Simulation summary

Pd2RuY4 (space group R-3m); r²SCAN; rigidity modulus: 34.2 GPa; tensile modulus: 89.6 GPa; Poisson coefficient: 0.31; ρ: 6.77 g/cc; K: 78.5 GPa; elastic anisotropy index Aᵁ: 1.1
ZnCoMn2 (space group P4mm); r²SCAN; lightness (L*): 78; CIE 1976 a* coordinate: 3; color parameter b*: 4; chroma C*: 5
Ir3Co3W2 (space group Pm); r²SCAN; rigidity modulus: 152 GPa; tensile modulus: 389 GPa; Poisson coefficient: 0.28; ρ: 17.6 g/cc; K: 294 GPa; elastic anisotropy index Aᵁ: 0.19
ZnIr7 (space group Fm-3m); r²SCAN; calculated E_gap with SO coupling: 0.00 eV
InTaIr2 (space group P4/mmm); r²SCAN; optical absorption per unit volume of a small spherical particle in water between 400 and 700 nm: 13 μm²/μm³; optical absorption per unit volume of a small spherical particle in water between 700 and 1350 nm: 5.5 μm²/μm³
UMnRbSe3 (space group Cmcm); HSE; calculated energy band gap: 0.2 eV
Pa2SrCs2S7 (space group I4/mmm); r2SCAN+rVV10; conduction-band effective mass: 4.50 m_e
PaTlGeO5 (space group C2/c); r²SCAN; hole mass 16° off [101]: 1.2 m_e; b-axis hole effective mass: 1.6 m_e; hole mass 11° off [10−1]: 3.6 m_e